{"formula": "monoclinic PtLaGeSi", "sg": "P21/m, no. 11", "xc": "PET-OMat-S (machine-learned potential)", "formation energy per atom [eV/atom]": -1.05}
{"formula": "monoclinic CdAu2MgBa", "sg": "C2, no. 5", "xc": "DFT (LDA)", "remark": "doubtful: it includes the strain energy of another functional's geometry", "formation energy per atom [eV/atom]": -0.53}
{"formula": "CdSnAsSb", "sg": "Cc", "xc": "r2SCAN+rVV10", "remark": "doubtful: it includes the strain energy of another functional's geometry", "formation energy per atom [eV/atom]": -0.11}
{"formula": "rhombohedral Nb2Sr3O8", "sg": "R-3m, no. 166", "xc": "DFT (PBEsol)", "formation energy per atom [eV/atom]": -2.98}
{"formula": "tetragonal InMgCa2O", "sg": "P4/mmm, no. 123", "xc": "hybrid DFT (HSE06)", "remark": "doubtful: it includes the strain energy of another functional's geometry", "formation energy per atom [eV/atom]": -1.30}
{"formula": "Mn2Co3PtNi2", "sg": "Cmmm", "xc": "r2SCAN+rVV10", "remark": "doubtful: it includes the strain energy of another functional's geometry", "formation energy per atom [eV/atom]": -0.17}
{"formula": "monoclinic AgAuGe4P4", "sg": "P2/c, no. 13", "xc": "BEEF-vdW", "remark": "doubtful: it includes the strain energy of another functional's geometry", "formation energy per atom [eV/atom]": 0.20}
{"formula": "tetragonal Ga2Mg4N", "sg": "I41/amd, no. 141", "xc": "DFT (LDA)", "remark": "doubtful: it includes the strain energy of another functional's geometry", "formation energy per atom [eV/atom]": -0.39}
{"formula": "Ti3Cu2", "sg": "I4/mmm", "xc": "DFT (r2SCAN)", "formation energy per atom [eV/atom]": -0.08}
{"formula": "tetragonal AgPdSrAs2", "sg": "P4/nmm, no. 129", "xc": "DFT (r2SCAN)", "formation energy per atom [eV/atom]": -0.73}
{"formula": "orthorhombic ordered Mo0.5W0.5Cl3Br", "sg": "Imm2, no. 44", "xc": "hybrid DFT (HSE06)", "remark": "doubtful: it includes the strain energy of another functional's geometry", "formation energy per atom [eV/atom]": -0.83}
{"formula": "trigonal CuNiCo4", "sg": "P3m1, no. 156", "xc": "DFT (r2SCAN)", "formation energy per atom [eV/atom]": 0.04}
{"formula": "YCuS2", "sg": "Pnma", "xc": "PET-OMAD-S (machine-learned potential)", "formation energy per atom [eV/atom]": -1.44}
{"formula": "rhombohedral Sc2Se3", "sg": "R-3m, no. 166", "case": "isolated sheet, 1-layer", "xc": "r2SCAN+D3(BJ)", "formation energy per atom [eV/atom]": -1.88}
{"formula": "tetragonal SnInAu2Ba", "sg": "I-4m2, no. 119", "xc": "PET-OMat-S (machine-learned potential)", "formation energy per atom [eV/atom]": -0.57}
{"formula": "LaTl5Te4", "sg": "C2/m", "xc": "DFT (r2SCAN)", "formation energy per atom [eV/atom]": -0.73}